Simulation summary

BH₃* dissociation to BH₂* + H* on O/Ru(0001) with 11.8 O atoms/nm², 1.02 nm² cell | harmonic transition-state theory on rev-vdW-DF2 (remark: this method missed its lab check on clean surfaces' barriers) | log10 of the forward rate constant in s⁻¹ at 200 °C 12.2 | log10 of the forward rate constant in s⁻¹ at 300 °C 12.4 | log10 of the forward rate constant in s⁻¹ at 400 °C 12.6 | base-10 logarithm of the per-site reverse rate constant in s⁻¹ at 300 °C and unit coverages 11.4
transfer of a 1,3-cyclohexadiene ligand from adsorbed IrO(chd) to the Ir(211) surface to leave adsorbed IrO, chd: 1,3-cyclohexadiene | harmonic transition-state theory on rev-vdW-DF2 (remark: this method missed its lab check on barriers; an adsorbate's ring lies on the surface, and has nearly left its metal; DFT didn't follow the whole path) | log10 of the forward rate constant in s⁻¹ at 200 °C 12.0 | log10 of the forward rate constant in s⁻¹ at 300 °C 12.1 | log10 of the forward rate constant in s⁻¹ at 400 °C 12.2
CH₃OH* → CH₃* + OH* on Rh(111) precovered with 11.9 F atoms/nm², 1.01 nm² cell | harmonic transition-state theory on optB88-vdW//rev-vdW-DF2 (remark: the same calculation in rev-vdW-DF2 missed its lab check on clean surfaces' barriers) | log10 of the forward rate constant in s⁻¹ at 200 °C -16.8 | log10 of the forward rate constant in s⁻¹ at 300 °C -11.5 | log10 of the forward rate constant in s⁻¹ at 400 °C -7.8 | base-10 logarithm of the per-site reverse rate constant in s⁻¹ at 300 °C and unit coverages -1.5 | log10 γ (reaction probability per gas-phase collision with the surface, no blocking by the layer, 300 °C) -16.1
elementary step (CH₃)₃CNH₂* → CH₃C(CH₂)(CH₃)NH₂* + H* on CH₂CHCHCH₂-covered Mo(110) with 1.8 preadsorbed CH₂CHCHCH₂ per nm², 1.12 nm² cell | harmonic transition-state theory on rev-vdW-DF2 (remark: this method missed its lab check on clean surfaces' barriers; the layer has a lower arrangement that the search missed; may be too fast, as any rise to the separated fragments isn't counted) | log10 of the forward rate constant in s⁻¹ at 200 °C 7.3 | log10 of the forward rate constant in s⁻¹ at 300 °C 8.2 | log10 of the forward rate constant in s⁻¹ at 400 °C 8.8